First-principles data

| compound | case | method | remark | result |
|---|---|---|---|---|
| bare NiAl(110) surface | surface Al atom (bonded to 6 Ni and 2 Al, and to O of the adsorbate; 0.2 Å above the adsorbate-free surface's top heavy atom) beside intact adsorbed acetic acid, adsorption density 1.08 nm⁻² | PBEsol ΔSCF on r2SCAN+rVV10 geometries | its lab check passed, but had no case like this; its calibration, in a metal, may not carry over; at best metastable, as a reacted form is lower | binding energy of the Al 2p3/2 photoemission line (zero at the Fermi level, calibrated using one measured line) 72.94 eV |
| bare α-Al2O3 (0001) substrate | surface Al atom (bonded to 3 O, and to C of the adsorbate; 0.5 Å above the adsorbate-free surface's top heavy atom; one of 2 alike) beside reacted InMe3 (split into CH3In (on O) and 2 × CH3 (on Al)), adsorption density 0.73 nm⁻² | HSE06 ΔSCF on r2SCAN+rVV10 geometries | its lab check passed, but had no case like this; its calibration, in a metal, may not carry over; other products may be lower | Al 2p3/2 XPS binding energy referred to the vacuum level of the surface before adsorption and calibrated to a single measured peak 77.67 eV |
| bare RuAl(110) | surface Al atom (bonded to 6 Ru and 3 Al, and to Cl of the adsorbate; level with the adsorbate-free surface's top heavy atom; one of 2 alike) beside reacted GaCl3 (split into ClGa (on Ru) and 2 × Cl (on Al and Ru)), coverage 1.00 per nm² | RPBE ΔSCF on r2SCAN+rVV10 geometries | its lab check passed, but had no case like this; its calibration, in a metal, may not carry over; other products may be lower | binding energy of the Al 2p3/2 photoemission line (zero at the Fermi level, calibrated using one measured line) 72.34 eV |
| bare Al(111) | surface Al atom (bonded to 6 Al, and to Cl of the adsorbate; 0.4 Å above the adsorbate-free surface's top heavy atom) beside reacted HCl (split into Cl (on Al) and H (on Al)), coverage 0.91 per nm² | r2SCAN ΔSCF on r2SCAN+rVV10 geometries | its lab check passed, but had no case like this; other products may be lower | binding energy of the Al 2p3/2 photoemission line (zero at the Fermi level, calibrated using one measured line) 73.00 eV; Al 2p3/2 core-level shift with respect to the substrate line 0.35 eV; initial-state component of the Al 2p3/2 binding energy shift with respect to the substrate line 0.28 eV; final-state contribution to the Al 2p3/2 core-level shift relative to the substrate peak 0.07 eV |
| AlN(10-10) slab with each top Al terminated by a single OH and each top N by a single H | - | r2SCAN ΔSCF on r2SCAN+rVV10 geometries | its lab check passed, but had no case like this; the surface is metastable, as it has a lower form; its calibration, in a metal, may not carry over | Al 2p3/2 core ionization energy at an interior site around 6 Å deep (from the vacuum level, calibrated to one experimental peak) 78.35 eV |